{"formula": "monoclinic HfO2", "case": "complex of Zr on the Hf site and In on the Hf site, charge 0, spin 1/2, about C1 symmetry, nucleus: O with 2 Hf at 2.07 to 2.11 Å, 1 O at 2.33 Å and 1 In at 2.49 Å, with the most spin", "xc": "DD-PBE0 on HSE06 geometries", "isotropic hyperfine interaction with the oxygen-17 nucleus [MHz]": -45.0, "anisotropic ¹⁷O hyperfine coupling constant b (A∥ = a + 2b) [MHz]": -96.9, "¹⁷O quadrupole coupling constant [MHz]": -11.6, "site spin magnetisation (Voronoi-cell integration) [electrons]": 0.622}